Calculated properties

Q: What does rev-vdW-DF2 give for adsorbed BHCl on Rh(211) (remark: some starts fell apart, so it may be short-lived)?
A: The shortest bond from adsorbate B to surface Rh is 2.09 Å, the shortest bond from adsorbate H to surface Rh is 1.68 Å, the shortest bond from adsorbate Cl to surface Rh is 2.56 Å, the B-H bond length within the adsorbate is 1.42 Å and the B-Cl bond length within the adsorbate is 1.90 Å.